First-principles data

Calculations on the reaction O-H* + HfCp2Me2 → O-Hf(C5H5)2Me* + CH4 (HfCp2Me2 = bis(cyclopentadienyl)dimethylhafnium) at a full inhibitor layer of acetic acid (bound by AcOH + OH* → C2H3O2* + H2O; 6.7 per nm²), less one molecule per cell, on a-HfO2 with an OH site density of 6.7 sites/nm² (1.19 nm² cell, gas at 10 Pa) with transition-state theory on optB88-vdW//r2SCAN+rVV10 (remark: not checked against measurements; a surface atom is drawn up, over an unknown barrier; an unconfirmed saddle; one patch of a glass that a learned potential made; with estimated vibrations) yield a common logarithm of the net per-site reaction rate in s⁻¹ at 150 °C, competition from other reactions ignored of -7.8, a common logarithm of the net per-site reaction rate in s⁻¹ at 250 °C, competition from other reactions ignored of -6.8 and a common logarithm of the net per-site reaction rate in s⁻¹ at 350 °C, competition from other reactions ignored of -6.0.

With LDA, we obtain for Hf0.5Zr0.5O2:Lu (Pca2₁, 6.25% cation-site substitution, 1.56% of O sites vacant for charge balance) ((111) film at +2% biaxial strain, one quasi-random Hf15Zr15Lu2O63 cell, single domain, axis 1 the long one and 3 along the polarization as counted from fluorite) (remark: not checked against measurements) an elastic tensor component C44 of 77 GPa, an elastic tensor component C55 of 67 GPa and an elastic tensor component C66 of 105 GPa.

Calculations on dmap adsorbed on Cu(111) (dmap: 1-dimethylamino-2-propoxide) with rev-vdW-DF2 yield a net Bader charge of the adsorbate of -0.54 e, a ΔΦ upon adsorption (1 adsorbate per 0.9 nm²) of -1.37 eV and a highest-frequency harmonic mode of the adsorbate of 3015 1/cm.

Calculations on an O atom (bonded to 1 In and 3 Zn; 3.42 Å from the defect) at interstitial H (charge +1; as a hydroxyl; nearest metals Zn at 2.3 Å, Zn at 2.4 Å, Zn at 2.5 Å, Zn at 2.6 Å and Zn at 2.7 Å) in a-In-Zn-O (cation ratio In:Zn = 1:3) with HSE06 on r2SCAN geometries (remark: such values missed their lab check; a learned potential made the glass) yield an electric quadrupole coupling constant C_Q of the O-17 nucleus of 2.19 MHz.

Calculations on the Zn-O bond-breaking reaction between HCl and Zn(OH)(H2O)2-OZn(OH)(H2O)2 in water (model cluster for oxides of In, Ga, Zn or Sn, including IGZO and ITO) (3 further explicit waters, etchant at 1 mol/L, its parts already together, a path on which the metal first binds the new group) with LC-ωPBE-D3(BJ)/SMD//B3LYP-D4 (remark: this method missed its lab check; includes the metal's uptake of water; the metal may hold too few waters; forms with a further bridge, which can be much lower, were left out) yield a ΔG(separated reactants → reactant complex) at 25 °C of -64.0 kJ/mol, a Gibbs energy at 25 °C of transition state 1 (Zn–Cl formation with Zn–O scission) with respect to the infinitely separated reactants of -49.6 kJ/mol, a Gibbs free energy of the intermediate (bond intact, new non-water ligand on the metal) relative to the separated reactants at 25 °C of -89.7 kJ/mol, a Gibbs energy of the second transition state relative to the separated reactants (Zn-O forms and Zn-O breaks, 25 °C) of -42.2 kJ/mol and a ΔG of the product complex vs. separated reactants (25 °C) of -72.4 kJ/mol.

Calculations on the asymmetric (1 0 1)/(-5 -3 1) GB with 111° misorientation in MnP-type NiSi with PBEsol + Landauer transport (remark: the same calculation in r2SCAN missed its lab check on pure metals' clean boundaries; may not be converged) yield an areal resistance of 1.65 fΩ m², an average reflection probability R for electrons incident from the (1 0 1) grain of 50.6 %, an average reflection probability R for electrons incident from the (-5 -3 1) grain of 50.0 % and an areal Landauer conductance of 0.3055 ×10¹⁵ S/m².

Calculations on gaseous TaO2(OH) (name: hydroxodioxotantalum) with ωB97M-V without VV10//ωB97X-D3(BJ) yield an electric dipole moment of 5.54 D.

Calculations on O-vacancy defect near the interface of an amorphous Y2O3 film on amorphous SiO2 (0.7 Å into the amorphous Y2O3 from interface 1, total charge +1, reaction: H in the O vacancy → the vacancy + H on a nearby anion) with r2SCAN + harmonic transition-state theory (remark: one path at one site in one model; the products have a lower arrangement; only H's modes are counted; no tunnelling; not checked against measurements) yield a reverse H/D kinetic isotope effect at 125 °C of 3.9 and a reverse H/D kinetic isotope effect at 400 °C of 2.4.